1. Ti4InC2Te [P-6m2]: r²SCAN absorption cross section per unit volume of a small sphere in water from 400 to 700 nm 15 μm²/μm³, absorption cross section per unit volume of a small sphere in water from 700 to 1350 nm 5.7 μm²/μm³